1. TiVRh (P2/c), at p = 5 GPa: optB88-vdW density of states within about 0.4 eV of the Fermi level 1.020 states/eV per atom
2. Mn4Co8SnPb3 (Pm-3m), +1.6% uniaxial strain along [001], other dimensions held: PBEsol density of states within about 0.4 eV of the Fermi level 0.536 states/eV per atom, spin polarisation near the Fermi level 29.42 %, largest spin moment on one atom 3.330 μB, energy relative to the unstrained cell 2.397 meV/atom, uniaxial stress, positive in tension 3.641 GPa
3. Hf2Pt2Se5Te3 (Pm): LDA density of states within about 0.4 eV of the Fermi level 0.284 states/eV per atom
4. InSb (Cmcm): PBEsol density of states within about 0.4 eV of the Fermi level 0.380 states/eV per atom
5. Mo3C (Pnma): PBEsol density of states within about 0.4 eV of the Fermi level 0.576 states/eV per atom
6. SrCa5Pt3Li3 (Cm): HSE06 (remark: doubtful: the average over energy may be far from the value at the Fermi level itself, and can even change the other way) density of states within about 0.4 eV of the Fermi level 0.454 states/eV per atom
7. BeCu2PbSe4 (Aem2): r2SCAN density of states within about 0.4 eV of the Fermi level 0.352 states/eV per atom, energy relative to the I-42m order 11.84 meV/atom
8. HfCoGe (Pnma), +2.4% biaxial strain in the (001) plane: r2SCAN (remark: doubtful: the average over energy may be far from the value at the Fermi level itself, and can even change the other way) density of states within about 0.4 eV of the Fermi level 0.665 states/eV per atom
9. Ta2IrNi8 (C2/m): r2SCAN+rVV10 density of states within about 0.4 eV of the Fermi level 0.975 states/eV per atom
10. Ca2ScPt7P3 (I-4m2): HSEsol density of states within about 0.4 eV of the Fermi level 0.230 states/eV per atom
11. Y2ScNi9 (R-3m), at p = 6 GPa: BEEF-vdW density of states within about 0.4 eV of the Fermi level 0.949 states/eV per atom, spin polarisation near the Fermi level -2.23 %, largest spin moment on one atom 0.030 μB
12. Sr5Ga5Si (P-6m2): PBEsol density of states within about 0.4 eV of the Fermi level 0.367 states/eV per atom
13. Fe7Co3PdNi3 (P4mm): PBEsol density of states within about 0.4 eV of the Fermi level 0.993 states/eV per atom, spin polarisation near the Fermi level -44.87 %, largest spin moment on one atom 2.771 μB
14. Ba3FeTa2O9 (P-3m1), (0001)-plane biaxial strain: +3%, cell clamped out of plane: r2SCAN (remark: doubtful: the run may have ended in a false, metastable or unconverged electronic or spin state) density of states within about 0.4 eV of the Fermi level 0.235 states/eV per atom, spin polarisation near the Fermi level -100 %
15. NbTe2 (P6_3/mmc), (0001)-plane biaxial strain: +2%, cell clamped out of plane: vdW-DF3-opt2 density of states within about 0.4 eV of the Fermi level 0.699 states/eV per atom
16. MnFe6Al5 (Cmmm), biaxial ε_∥ = -3%, (001) plane: PBEsol density of states within about 0.4 eV of the Fermi level 1.194 states/eV per atom, largest spin moment on one atom 1.686 μB, mean in-plane stress, positive in tension -9.745 GPa
17. Pt5Ga3 (Pbam), -1% uniaxial strain along [001]: HSE06 density of states within about 0.4 eV of the Fermi level 0.227 states/eV per atom, energy relative to the unstrained cell 0.656 meV/atom, uniaxial stress, positive in tension -1.464 GPa
18. CoAg2Sb8 (P-1): LDA density of states within about 0.4 eV of the Fermi level 0.478 states/eV per atom
19. Sr3Rh7Cu2 (R-3m), at p = 5 GPa: r2SCAN density of states within about 0.4 eV of the Fermi level 1.016 states/eV per atom
20. Ag2AuCu5 (Cmmm): r2SCAN density of states within about 0.4 eV of the Fermi level 0.262 states/eV per atom
21. Ta3O8 (Pmma), ε_[010] = +1.5%, uniaxial: HSEsol density of states within about 0.4 eV of the Fermi level 0.321 states/eV per atom, energy relative to the unstrained cell 5.881 meV/atom, uniaxial stress, positive in tension 9.383 GPa
22. LaMnNP (P4/nmm), spins alternating (110) planes: HSE06 density of states within about 0.4 eV of the Fermi level 0.278 states/eV per atom, largest spin moment on one atom 3.531 μB, energy relative to the ferromagnetic start 6.66 meV per Mn atom
23. TaCoSe5 (Cmcm), on the lattice of TaCoTe5: optB88-vdW (remark: doubtful: the cells may be in different spin or electronic states, so their differences needn't come from the stated change) density of states within about 0.4 eV of the Fermi level 0.629 states/eV per atom
24. ScTi2VO6 (R3), ordering with R3 symmetry, 88% of pairs unlike: mBEEF density of states within about 0.4 eV of the Fermi level 0.424 states/eV per atom, spin polarisation near the Fermi level 79.47 %, largest spin moment on one atom 2.448 μB
25. TaV3Ir2Co4 (Amm2): PBEsol density of states within about 0.4 eV of the Fermi level 0.955 states/eV per atom
26. MnFe2Si (P4/mmm): r2SCAN density of states within about 0.4 eV of the Fermi level 0.595 states/eV per atom, spin polarisation near the Fermi level -21.85 %, largest spin moment on one atom 3.312 μB, energy relative to the Fm-3m order 70.46 meV/atom
27. Ga13P2 (R-3m): PBEsol density of states within about 0.4 eV of the Fermi level 0.388 states/eV per atom
28. SnTe2 (P-6m2): PBEsol (remark: doubtful) density of states within about 0.4 eV of the Fermi level 0.574 states/eV per atom
29. Co5Ni7 (C2/m): TM density of states within about 0.4 eV of the Fermi level 1.044 states/eV per atom, spin polarisation near the Fermi level -68.36 %, largest spin moment on one atom 1.764 μB
30. Fe8Li3ZnGe4 (I4/mmm): r2SCAN (remark: doubtful: it relaxed to a cell whose proportions differ from the given one's by over 8%) density of states within about 0.4 eV of the Fermi level 0.489 states/eV per atom, spin polarisation near the Fermi level -38.49 %, shear modulus (Hill average) 25.58 GPa, Young's modulus (Hill average) 67.65 GPa, elastic constant C11 89.53 GPa, elastic constant C12 79.29 GPa
31. ordered Cd0.5Hg0.5Se (Imma): HSE06 density of states within about 0.4 eV of the Fermi level 0.158 states/eV per atom
32. Rh6Zn3Al2Ga (Cmmm): HSE12 density of states within about 0.4 eV of the Fermi level 0.208 states/eV per atom